Ru(0001), with a full layer of H in fcc hollows, reaction HfCp(NMe2)3 → Hf(C5H5)(NMe2)2* + NMe2* (HfCp(NMe2)3 = (cyclopentadienyl)tris(dimethylamido)hafnium), 1.01 nm² cell by optB88-vdW//r²SCAN+rVV10 (remark: not checked against measurements) -> energy of the adsorbed products relative to the separated reactants -0.03 eV
breakdown of CHCCCCH already adsorbed on molybdenum (110) into CHCCC* and CH* by r²SCAN+rVV10//rev-vdW-DF2 (remark: not checked against measurements) -> energy of reaction with all species adsorbed separately -0.81 eV